DFT results

* initial complex formed between SiH<sub>2</sub>Cl<sub>2</sub> and GeH<sub>2</sub> in the gas phase en route to the insertion product GeH<sub>2</sub>ClSiH<sub>2</sub>Cl, S = 0: PBE0-D3(BJ)//ωB97X-D3(BJ) (remark: not checked against measurements) ΔH(298 K) relative to separated reactants -41.8 kJ mol⁻¹
* tantalum diboride (P6/mmm, no. 191), nickel diffusion via vacancies, substitutional on the Ta site, paired with V_Ta: HSE06 on r2SCAN geometries (remark: not checked against measurements; a hybrid on so coarse a k-mesh is unreliable in a metal; activation energies built on it missed their lab check) migration barrier within the (001) plane 5.10 eV, maximum saddle-point energy of the dopant-moving jumps, with the lowest dopant–vacancy pair as zero 5.10 eV